gas-phase dissociative ionization e⁻ + MnCp(CO)2(NH3) → MnCp(CO)2⁺ + NH3 + 2 e⁻ by ωB97M-V//ωB97X-D3(BJ) (remark: not checked against measurements; a ground state's spin is unsure) → thermochemical threshold at 0 K 7.54 eV
GaAlAs2 (P-4m2) with Si on 12.5% of the Ga sites (1.4×10²¹ cm⁻³), ordered alloy, periodic array of neutral dopants, at the undoped r2SCAN lattice, no spin-orbit coupling by DFT (r2SCAN) (remark: the same calculation in HSE06 missed its lab check; the sampled k-points may miss some valleys) → E$_F$ − E$_V$ 1.882 eV, optical band gap widening 0.387 eV, electron Drude effective mass 0.368 m_0, unscreened Drude plasma energy 2.26 eV
elementary step SiH$_3$Cl* → SiH$_2$Cl* + H* on tetragonal MoSi$_2$(112) (Si termination) with N(CH$_3$)$_2$ pre-adsorbed at 4.0 per nm², surface cell area 1.24 nm² by harmonic transition-state theory on RPBE//rev-vdW-DF2 (remark: the reactant is unbound in this method, so this means little) → log10 of the forward rate coefficient in s⁻¹ at 200 °C -2.4, log10 of the forward rate coefficient in s⁻¹ at 300 °C 0.0, log10 of the forward rate coefficient in s⁻¹ at 400 °C 1.6
OH-terminated m-HfO$_2$(-111) (terminal OH: 2.3 nm⁻², bridging OH: 2.3 nm⁻²), surface O atom (bonded to 3 Hf, and to Hf of the adsorbate; 1.4 Å below the adsorbate-free surface's top heavy atom) beside the adsorbed product of the step O-HfBr3* + H2O → O-HfBr2(OH)* + HBr (earlier: HfBr4 binds at O-H and loses Br as HBr), areal coverage of 0.76 per square nanometer by PBEsol ΔSCF on r2SCAN+rVV10 geometries (remark: its lab check passed, but had no case like this; the product may have lower forms) → binding energy E$_b$ of the oxygen 1s level with respect to the vacuum level of the surface without adsorbates (calibrated to one measured line) 535.23 eV, ΔBE(O 1s) vs. the substrate peak -0.12 eV
surface step ZrI₄* + AlCl₃* → AlCl₃I* + ZrI₃* at the Al-terminated (110) facet of D0_23-type ZrAl₃ by r2SCAN+rVV10//rev-vdW-DF2 (remark: this method puts whole depositions too far uphill) → ΔE$_r$ (each adsorbed species calculated separately) 1.29 eV
4H-SiC (P6$_3$mc), (Ti$_{\mathrm{Si}}$ + Be$_{\mathrm{Si}}$) complex, 4H polytype, charge -1, spin 1/2, on the hexagonal site of Si and the quasi-cubic site of Si, about C1 symmetry, nucleus: Ti with 4 C at 1.95 to 2.06 Å, part of the defect, 4.42 Å from the atom with the most spin by hybrid DFT (HSE06) (remark: transition-metal guests' couplings missed their lab check) → principal value of A(⁴⁷Ti) with the smallest magnitude 0.38 MHz, intermediate-magnitude principal value of the ⁴⁷Ti hyperfine tensor 0.45 MHz, principal titanium-47 hyperfine parameter of greatest magnitude -1.15 MHz, a$_{iso}$^core(⁴⁷Ti) 0.71 MHz
amorphous Ga-Zn oxide (Ga:Zn = 2:1), H atom (of a hydroxyl; nearest O at 0.966 and 2.19 Å; its O has Ga at 1.99 Å (which has 5 O), Ga at 2.01 Å (5 O)) at interstitial H (charge -1; as a hydroxyl; nearest metals Ga at 2.5 Å, Ga at 2.5 Å, Ga at 2.6 Å, Ga at 3.0 Å and Ga at 3.1 Å) by DFT (r2SCAN) (remark: such values missed their lab check, which had only other elements; a learned potential made the glass; metals trap two of the electrons; includes a lasting rearrangement of the glass) → ²H quadrupolar coupling constant (C_Q) 0.295 MHz, asymmetry η$_Q$ of the quadrupole coupling tensor 0.01
transition state of the gas-phase abstraction Al(N(CH3)2)3 + O → Al(CH3NCH2)(N(CH3)2)2 + OH, S = 1 pathway by ωB97X-D3(BJ) → length of the C-H bond being cleaved 1.25 Å, breaking-bond C-H MBO 0.65, incipient O–H bond distance 1.34 Å, BO_Mayer(O–H) of the forming bond 0.32
boron interstitial in amorphous TaB$_2$, inserted into the largest voids, then relaxed, average over sites by DFT (r2SCAN) (remark: not checked against measurements; a learned potential made the glass) → E$_{sol}$ (ref. bulk B) 0.45 eV
GaSb (F-43m), Ga primary knock-on atom (PKA), PKA coordinated by 4 Sb, 144-atom supercell, 0 K, recoil direction [-1 0.15 0.55], 46° from the direction to a bonded neighbor, impact parameter 1.2 Å with the Sb atom 4.9 Å ahead, single trajectory, PKA energy 24.8 eV by HSE06 on r2SCAN geometries (remark: not checked against measurements) → highest potential energy of any trajectory frame, referenced to the ideal crystal 19.40 eV
amorphous InGaZnO4 with 6.9 OH per nm², band of the O-H stretch of hydrogen-bonded OH bonded to two Zn (the higher in wavenumber of 2 such; one mode per cell) at the reacting site after the step O-MoO2Cl* + H2O → O-MoO2(OH)* + HCl (earlier: MoO2Cl2 binds at O-H and loses Cl as HCl), 1.2 nm² cell by DFT (PBEsol) (remark: one small patch, and a learned potential made the glass; the product may have lower forms) → mean bond length ⟨r⟩ of the stretching bonds 0.979 Å
interstitial H at the coincidence interface of tetragonal MoSi2(110) with two sheets of graphene, 1 solute atom/0.71 nm², supercell matching 4:13 surface cells, rotation θ = 13.9°, ε(graphene) = 2.1%, 1.8% by r2SCAN+rVV10 (remark: not checked against measurements; an idealized interface, with no sites tried inside the graphene) → free-surface segregation energy from an interstitial site in bulk MoSi2 (negative if bound) (solute on the graphene fracture surface) 0.12 eV